Sr$_2$Ag$_2$PAs (P$\bar{6}$m2) by PET-OMat-S (machine-learned potential) → arithmetic mean of the Voigt and Reuss shear moduli 31.95 GPa, VRH-averaged elastic modulus E 79.75 GPa, elastic constant C$_{11}$ 119.5 GPa, elastic constant C$_{12}$ 46.27 GPa, elastic constant C$_{13}$ 23.60 GPa, elastic constant C$_{33}$ 71.88 GPa
MgTiSe$_3$ (R$\bar{3}$) by GGA-PBEsol → arithmetic mean of the Voigt and Reuss shear moduli 27.34 GPa, VRH-averaged elastic modulus E 71.87 GPa, elastic constant C$_{11}$ 103.1 GPa, elastic constant C$_{12}$ 44.29 GPa, elastic constant C$_{13}$ 46.57 GPa
Hg3Zn4Se7 (I-4m2) by GGA-PBEsol → arithmetic mean of the Voigt and Reuss shear moduli 20.91 GPa, VRH-averaged elastic modulus E 56.05 GPa, elastic constant C$_{11}$ 91.26 GPa, elastic constant C$_{12}$ 33.11 GPa, elastic constant C$_{13}$ 50.57 GPa, elastic constant C$_{33}$ 76.76 GPa
FrLuTe$_2$ (P6$_3$/mmc) by PET-MAD-S 1.6 (machine-learned potential) → arithmetic mean of the Voigt and Reuss shear moduli 16.78 GPa, VRH-averaged elastic modulus E 41.80 GPa, elastic constant C$_{11}$ 51.16 GPa, elastic constant C$_{12}$ 14.08 GPa, elastic constant C$_{13}$ 16.32 GPa, elastic constant C$_{33}$ 50.83 GPa
Ge3Si6C (Cm) by GFN1-xTB (tight binding) → arithmetic mean of the Voigt and Reuss shear moduli 40.49 GPa, VRH-averaged elastic modulus E 105.4 GPa, ν$_{VRH}$ 0.302, calculated Vickers hardness (empirical relation) 6.114 GPa, aggregate compressional wave velocity V$_P$ 6.645 km/s
LaIr$_3$Cu$_2$ (P6/mmm) by MACE-MPA-0 (machine-learned potential) → arithmetic mean of the Voigt and Reuss shear moduli 62.63 GPa, VRH-averaged elastic modulus E 167.4 GPa, elastic constant C$_{11}$ 253.4 GPa, elastic constant C$_{12}$ 143.6 GPa, elastic constant C$_{13}$ 113.7 GPa, elastic constant C$_{33}$ 284.6 GPa
Ga$_2$Si$_2$O$_7$ (Fd$\bar{3}$m) by MACE-MPA-0 (machine-learned potential) → arithmetic mean of the Voigt and Reuss shear moduli 70.01 GPa, VRH-averaged elastic modulus E 191.3 GPa, elastic constant C$_{11}$ 486.6 GPa, elastic constant C$_{12}$ 114.3 GPa, elastic constant C$_{44}$ 31.23 GPa, ν$_{VRH}$ 0.366
Rb$_2$CaCd$_2$O$_4$ (C2/m) by MACE-MPA-0+D3(BJ) (machine-learned potential) → arithmetic mean of the Voigt and Reuss shear moduli 23.82 GPa, VRH-averaged elastic modulus E 60.55 GPa, ν$_{VRH}$ 0.271, aggregate compressional wave velocity V$_P$ 3.972 km/s, speed of sound (shear waves, polycrystal) 2.227 km/s, Debye temperature derived from elastic moduli 275.6 K
Hg$_2$SnSiP$_4$ (I$\bar{4}$) by PET-OMat-S (machine-learned potential) → arithmetic mean of the Voigt and Reuss shear moduli 31.36 GPa, VRH-averaged elastic modulus E 80.53 GPa, elastic constant C$_{11}$ 91.15 GPa, elastic constant C$_{12}$ 45.58 GPa, elastic constant C$_{13}$ 49.91 GPa, elastic constant C$_{33}$ 85.59 GPa
Cs$_2$NiBr$_5$ (I4mm) by SevenNet-l3i5 (machine-learned potential) → arithmetic mean of the Voigt and Reuss shear moduli 3.99 GPa, VRH-averaged elastic modulus E 10.64 GPa, elastic constant C$_{11}$ 15.63 GPa, elastic constant C$_{12}$ 6.80 GPa, elastic constant C$_{13}$ 9.02 GPa, elastic constant C$_{33}$ 15.28 GPa
RhSn$_2$ (Fm$\bar{3}$m) by PET-OMAD-S (machine-learned potential) → arithmetic mean of the Voigt and Reuss shear moduli 31.56 GPa, VRH-averaged elastic modulus E 85.75 GPa, elastic constant C$_{11}$ 150.9 GPa, elastic constant C$_{12}$ 76.06 GPa, elastic constant C$_{44}$ 28.17 GPa, ν$_{VRH}$ 0.358
YZrSnC (P6$_3$mc) by MACE-MPA-0 (machine-learned potential) → arithmetic mean of the Voigt and Reuss shear moduli 52.02 GPa, VRH-averaged elastic modulus E 128.5 GPa, elastic constant C$_{11}$ 154.0 GPa, elastic constant C$_{12}$ 54.88 GPa, elastic constant C$_{13}$ 35.92 GPa, elastic constant C$_{33}$ 167.0 GPa